Within HSE06, the (010) face of Sc6ZnAl5 (space group #65) (7.1 Å thick layer) is found to have a work function of 4.12 eV.
Within HSE06, the (010) face of Pd4Au5 (space group #71) (8.5 Å thick layer) is found to have a work function of 4.96 eV.
Within r²SCAN, the (100) face of LuAu3 (space group #59) (9.8 Å thick layer) is found to have a work function of 4.27 eV.
The (11-20) face of HfTiV2N4 (space group #160) (6.0 Å thick layer) was studied in MGGAC, where its work function equals 3.42 eV.
A film with its surfaces parallel to the (001) planes of La2Ni3Si2 (~12 Å thick, indexed on the ordered crystal's axes, outermost Ni replaced by Pd) was studied in PBEsol, where its work function equals 3.94 eV.
Within r²SCAN, the (010) surface of Y2ScZr3N6 (space group C2/m) (9.8 Å film) is found to have a work function of 2.69 eV.
Within vdW-DF3-opt1, the (110) face of LaYRuCu (space group #216) (9.8 Å thick layer) is found to have a work function of 3.10 eV.
Within r²SCAN+SOC, the (11-20) face of Au2SbTe (space group #166) (4.0 Å thick layer) is found to have a work function of 4.68 eV.
The (100) face of InAl2P2Sb (space group #119) (6.2 Å thick layer) was studied in LDA (remark: doubtful), where its work function equals 4.98 eV.
A neutral Sn-on-Cu antisite in a sheet of Cu2SnBr6 (36-atom cell) was studied in r²SCAN (remark: doubtful), where its work function equals 5.35 eV.
Within r²SCAN, the (100) surface of Cr3Al4 (space group I4/mmm) (6.0 Å film) (remark: doubtful: the cells may be in different spin or electronic states, so their differences needn't come from the stated change) is found to have a work function of 4.08 eV.
The (110) face of CaMgAu2 (space group #123) (9.7 Å thick layer) was studied in PBEsol, where its work function equals 3.32 eV.
Within HSE06, the (010) surface of Ni2Si (space group Pmmn) (9.4 Å film) is found to have a work function of 4.97 eV. In the lab, Ni2Si (Pnma) shows a work function of 4.94 eV.
The (11-20) face of CaYS2 (space group #194) (9.7 Å thick layer) was studied in LDA, where its work function equals 2.83 eV.
The (100) face of Au8ZnAl2 (space group #2) (9.0 Å thick layer) was studied in r²SCAN+SOC (remark: doubtful: the cells may differ in a second way, such as a distortion that only some of them made, so their differences needn't come from the stated change), where its work function equals 4.69 eV.
Within PBEsol, the (11-20) face of SrCaPtAl (space group #160) (12.9 Å thick layer) is found to have a work function of 3.20 eV.